Simulation summary

According to DFT (r2SCAN), the (0001) surface of Cu<sub>2</sub>NiMn<sub>3</sub>O<sub>8</sub> (R-3m, rhombohedral) (terminated by a half layer of Ni, with Cu beneath, from the bulk band edges) has an electron affinity of 3.69 eV.
According to DFT (r2SCAN), the (100) surface of La<sub>2</sub>SiO<sub>5</sub> (P2<sub>1</sub>/c, monoclinic) (O-terminated, with La beneath, from the bulk band edges) has an electron affinity of 0.21 eV.
According to DFT (r2SCAN), the (010) surface of La<sub>3</sub>BiO<sub>3</sub> (C2/m, monoclinic) (La<sub>3</sub>BiO<sub>3</sub>-terminated, with La<sub>3</sub>BiO<sub>3</sub> beneath, from the bulk band edges) has an electron affinity of 1.70 eV.
According to DFT (r2SCAN), the (110) surface of SnGe<sub>2</sub>O<sub>6</sub> (C2/c, monoclinic) (O-terminated, with O and Sn beneath, from the bulk band edges) has an electron affinity of 4.90 eV.
According to DFT (r2SCAN), the (010) surface of SrAgAsO<sub>4</sub> (Cmcm, orthorhombic) (terminated by a half layer of O, with Ag beneath, from the bulk band edges) has an electron affinity of 4.76 eV.
At the hybrid DFT (HSE06) level, the (100) surface of TaNiGa (F-43m, cubic) (TaGa-terminated, with Ni beneath, from the bulk band edges) shows an electron affinity of 4.27 eV.
According to hybrid DFT (HSE06), the (110) surface of Cu<sub>3</sub>PSe<sub>4</sub> (I-42m, tetragonal) (Se-terminated, with 2 Cu beneath, from the bulk band edges) has an electron affinity of 5.10 eV.
At the DFT (r2SCAN) level, the (116) surface of K2NiF4-type Rb<sub>2</sub>MgF<sub>4</sub> (RbF-terminated, with a half layer of F and Mg beneath, from the bulk band edges) shows an electron affinity of -0.26 eV.
According to hybrid DFT (HSE06), the (110) surface of AgCoF<sub>5</sub> (C2/c, monoclinic) (terminated by a half layer of F, with F and F beneath, from the bulk band edges) has an electron affinity of 7.91 eV.
At the hybrid DFT (HSE06) level, the (011) surface of RbTiBr<sub>3</sub> (P-1, triclinic) (RbBr-terminated, with 2 Br beneath, from the bulk band edges) shows an electron affinity of 1.60 eV.
According to hybrid DFT (HSE06), the (100) surface of CaMgOS (Pca2<sub>1</sub>, orthorhombic) (Mg-terminated, with O beneath, from the bulk band edges) has an electron affinity of 1.43 eV.
According to hybrid DFT (HSE06), the (001) surface of Rh2O3 (Pbcn) (ending in half a plane of O over O and Rh, from the bulk band edges) has an electron affinity of 4.86 eV.
According to DFT (r2SCAN), the (110) surface of kappa-Al<sub>2</sub>O<sub>3</sub> (terminated by AlO (out of Al<sub>5</sub>O<sub>8</sub>), with Al<sub>4</sub>O<sub>7</sub> (out of Al<sub>5</sub>O<sub>8</sub>) and Al<sub>6</sub>O<sub>8</sub> beneath, from the bulk band edges) has an electron affinity of 1.27 eV. Experimentally, Al2O3 (phase not stated) has an electron affinity of 1.92 eV.
According to DFT (r2SCAN), the (001) surface of R-Nb<sub>2</sub>O<sub>5</sub> (C2/m, monoclinic) (O-terminated, with Nb beneath, from the bulk band edges) has an electron affinity of 5.91 eV. Measurements on Nb2O5 (phase not stated) find an electron affinity of 4.33 eV.
At the r2SCAN+rVV10 level, the (010) surface of SnGe<sub>3</sub>Te<sub>4</sub> (Pmn2<sub>1</sub>, orthorhombic) (Ge-terminated, with SnTe<sub>4</sub> beneath, from the bulk band edges) shows an electron affinity of 3.73 eV.
According to hybrid DFT (HSE06), the (110) surface of Cu<sub>2</sub>Ga<sub>2</sub>Te<sub>3</sub>Se (C2, monoclinic) (Se-terminated, with Ga beneath, from the bulk band edges) has an electron affinity of 4.06 eV.
At the hybrid DFT (HSE06) level, the (010) surface of AgMgInSe<sub>3</sub> (Cm, monoclinic) (AgMgInSe<sub>3</sub>-terminated, with AgMgInSe<sub>3</sub> beneath, from the bulk band edges) shows an electron affinity of 4.62 eV.
At the hybrid DFT (HSE06) level, the (110) surface of Sr<sub>2</sub>SnO<sub>4</sub> (P4<sub>2</sub>/ncm, tetragonal) (Sr<sub>2</sub>SnO<sub>4</sub>-terminated, with O beneath, from the bulk band edges) shows an electron affinity of 1.08 eV.
At the DFT (r2SCAN) level, the (001) surface of monoclinic SiP<sub>2</sub>O<sub>7</sub> (P2<sub>1</sub>/c, monoclinic) (O-terminated, with O beneath, from the bulk band edges) shows an electron affinity of 3.70 eV.
At the hybrid DFT (HSE06) level, the (10-10) surface of MgHg<sub>4</sub>S<sub>5</sub> (P3m1, trigonal) (Hg<sub>5</sub>S<sub>5</sub>-terminated, with Mg<sub>2</sub>Hg<sub>3</sub>S<sub>5</sub> beneath, from the bulk band edges) shows an electron affinity of 5.45 eV.
According to DFT (r2SCAN), the (101) surface of CuAlTeS (I212121) (ending in Te over Al, from the bulk band edges) has an electron affinity of 3.92 eV.
According to hybrid DFT (HSE06), the (101) surface of Hg<sub>2</sub>ZnTe<sub>3</sub> (Cc, monoclinic) (Te-terminated, with Hg<sub>2</sub>ZnTe beneath, from the bulk band edges) has an electron affinity of 4.68 eV.
At the hybrid DFT (HSE06) level, the (111) surface of Sr2PbO4 (Pbam) (ending in 2 O over Sr, from the bulk band edges) shows an electron affinity of 2.73 eV.
At the hybrid DFT (HSE06) level, the (20-1) surface of Cu<sub>2</sub>Al<sub>2</sub>TeS<sub>3</sub> (C2, monoclinic) (Cu-terminated, with S beneath, from the bulk band edges) shows an electron affinity of 3.57 eV.
At the r2SCAN+rVV10 level, the (111) surface of Cu3TaTe4 (P-43m) (ending in 3 Cu over 3 Te, from the bulk band edges) shows an electron affinity of 4.32 eV.
According to r2SCAN+U, the (001) surface of Ca<sub>2</sub>CrNbO<sub>6</sub> (P2<sub>1</sub>/c, monoclinic) (terminated by 2 O, with CrNb beneath, from the bulk band edges) has an electron affinity of 2.98 eV.
At the hybrid DFT (HSE06) level, the (110) surface of MgZn<sub>3</sub>Te<sub>4</sub> (I-42m, tetragonal) (Zn<sub>2</sub>Te-terminated, with Te beneath, from the bulk band edges) shows an electron affinity of 3.44 eV.
According to DFT (r2SCAN), the (001) surface of RbO3 (P21/c) (ending in O over O and Rb, from the bulk band edges) has an electron affinity of 3.74 eV.
According to hybrid DFT (HSE06), the (110) surface of Cu<sub>2</sub>InAlTe<sub>4</sub> (I-4, tetragonal) (Te-terminated, with CuAl beneath, from the bulk band edges) has an electron affinity of 3.78 eV.
At the DFT (r2SCAN) level, the (010) surface of MoTe<sub>2</sub>O<sub>7</sub> (P2<sub>1</sub>/c, monoclinic) (O-terminated, with O, Te, O and MoO beneath, from the bulk band edges) shows an electron affinity of 4.82 eV.
At the DFT (r2SCAN) level, the (001) surface of Hf<sub>3</sub>SnO<sub>8</sub> (P2, monoclinic) (terminated by 2 O, with HfSn beneath, from the bulk band edges) shows an electron affinity of 3.20 eV.
At the hybrid DFT (HSE06) level, the (013) surface of Y<sub>2</sub>WO<sub>6</sub> (P2/c, monoclinic) (terminated by a half layer of O, with O beneath, from the bulk band edges) shows an electron affinity of 2.96 eV.